Calculated properties

SiO2(101) (α-cristobalite, 4.9 single silanols/nm²), band of the bend of CH bonded to two C and Hf (mixed with the C-C stretch of CH bonded to two C and Hf; the 4th highest in wavenumber of 6 such; 4 modes per cell) at the reacting site after the step O-H* + HfCp2Cl2 → O-Hf(C5H5)2Cl* + HCl, 1.6 nm² cell
functional: PBEsol
remark: not checked against measurements; the product may have lower forms
IIR per cell (E ⊥ surface): 4.3 km/mol

Si(100)-(2×1) with coadsorbed NH2 and H (one pair per dimer, all NH2 along one edge of the dimer row), band of the antisymmetric Si-C stretch of CH3 bonded to Si (mixed with the rock of CH3 bonded to Si; 2 modes per cell) at the reacting site after the step N-H* + SiMe3(NMe2) → N-SiMe3* + HNMe2, 1.2 nm² cell
functional: r2SCAN+rVV10
remark: not checked against measurements; the product may have lower forms
IIR per cell (E ⊥ surface): 0.7 km/mol

AlN(10-10), with one OH on each top Al and one H on each top N, band of the symmetric C-H stretch of CH3 bonded to Si (3 modes per cell) at the reacting site after the step O-H* + SiMe3(NMe2) → O-SiMe3* + HNMe2, 0.9 nm² cell
functional: PBEsol
remark: not checked against measurements; the product may have lower forms
IIR per cell (E ⊥ surface): 2.3 km/mol

Ir(111) (clean), band of the antisymmetric N-H stretch of NH2 bonded to two Ir (2 modes per cell) at the reacting site after the step N2H4 → NH2* + NH2* (N2H4 dissociates at its N-N bond), 1.0 nm² cell
functional: r2SCAN+rVV10
remark: not checked against measurements; the product may have lower forms
IIR per cell (E ⊥ surface): 0.0 km/mol

bare Ge(100), with buckled dimers (p(2×2)), band of the Ge-Si stretch of Si bonded to three C and Ge (mixed with the motion of the slab's own bonds; one mode per cell) at the reacting site after the step SiMe3(NMe2) → SiMe3* + NMe2*, 1.3 nm² cell
functional: PBEsol
remark: not checked against measurements; the product may have lower forms; rough, from few k-points
infrared band strength per cell, summed over the two in-plane axes: 18 km/mol

amorphous InGaZnO4 with a surface OH density of 6.9 nm⁻², band of the bend of OH bonded to two Zn (mixed with the bend of OH bonded to Ga; the higher in wavenumber of 2 such; one mode per cell) at the reacting site after the step O-H* + AlMe3 → O-AlMe2* + CH4, 1.2 nm² cell
functional: r2SCAN+rVV10
remark: not checked against measurements; one small patch, and a learned potential made the glass; the product may have lower forms
IIR per cell (E ⊥ surface): 0.4 km/mol

hydroxylated monoclinic HfO2(-111) with terminal and bridging OH densities of 2.3 and 2.3 nm⁻² respectively, band of the Hf-O stretch of OH bonded to two Hf (mixed with the bend of OH bonded to two Hf; antisymmetric Hf-O stretch of O bonded to four Hf; the higher in wavenumber of 2 such; one mode per cell) at the reacting site after the step O-HfCl3* + H2O → O-HfCl2(OH)* + HCl (earlier: HfCl4 binds at O-H and loses Cl as HCl), 1.3 nm² cell
functional: r2SCAN+rVV10
remark: not checked against measurements; the product may have lower forms
IIR per cell (E ⊥ surface): 3.6 km/mol

β-Si3N4(0001) functionalized with NH2 at 6.0/nm² and NH at 6.0/nm², band of the less bonded N-H stretch of hydrogen-bonded NH2 bonded to Hf and Si (one mode per cell) at the reacting site before the step N-HfCl3* + N2H4 → N-HfCl2(NHNH2)* + HCl (earlier: HfCl4 binds at N-H and loses Cl as HCl), 1.5 nm² cell
functional: PBEsol
remark: not checked against measurements; rough, from few k-points
infrared band strength per cell, summed over the two in-plane axes: 33 km/mol

hydroxylated m-ZrO2(001) with 7.5 bridging OH/nm², band of the bend of OH bonded to two Zr (the 3rd highest in wavenumber of 4 such; 3 modes per cell) at the reacting site after the step O-H* + MoO2Cl2 → O-MoO2Cl* + HCl, 1.1 nm² cell
functional: PBEsol
remark: not checked against measurements; the product may have lower forms
IIR per cell (E ⊥ surface): 16 km/mol

bare Ru(0001), band of the torsion of CH3 bonded to three Ru (2 modes per cell) at the reacting site before the step AlMe2* → AlMe* + Me* (earlier: AlMe3 monomer dissociates at its bond to Me), 1.0 nm² cell
functional: rev-vdW-DF2
remark: not checked against measurements; one Me had left the Al atom beforehand, which the equation doesn't show; other bonds also changed, which the equation doesn't show
IIR per cell (E ⊥ surface): 0.0 km/mol

bare Mo(110), band of the scissor of NH2 bonded to two Mo (2 modes per cell) at the reacting site after the step N2H4 → NH2* + NH2* (N2H4 dissociates at its N-N bond), 1.1 nm² cell
functional: PBEsol
remark: not checked against measurements; the product may have lower forms
IIR per cell (E ⊥ surface): 57 km/mol

hydroxylated α-Al2O3(0001), with 15.3 bridging OH per nm², band of the O-H stretch of weakly hydrogen-bonded OH bonded to two Al (mixed with the O-H stretch of hydrogen-bonded OH bonded to two Al; one mode per cell) at the reacting site after the step O-H* + SiH2Cl2 → O-SiH2Cl* + HCl, 1.4 nm² cell
functional: PBEsol
remark: not checked against measurements; the product may have lower forms
IIR per cell (E ⊥ surface): 99 km/mol

(001)-oriented Si0.25Ge0.75 (2×1 surface, H-capped apart from the active site), band of the twist of BH2 bonded to two Si (mixed with the wag of H bonded to B and Si; one mode per cell) at the reacting site after the step B2H6(g) → BH3* + BH3(g) (at the two atoms of one dimer (bare Si and bare Si)), 2.5 nm² cell
functional: PBEsol
remark: not checked against measurements; the product may have lower forms
IIR per cell (E ⊥ surface): 0.0 km/mol

hydroxyl-covered wurtzite-type ZnO(0001) with 5.6 bridged OH groups per nm², band of the symmetric Mo-O stretch of O bonded to Mo and Zn (one mode per cell) at the reacting site after the step O-H* + MoO2Cl2 → O-MoO2Cl* + HCl, 1.1 nm² cell
functional: PBEsol
remark: not checked against measurements; the slab has an unscreened polarization field; the product may have lower forms
IIR per cell (E ⊥ surface): 40 km/mol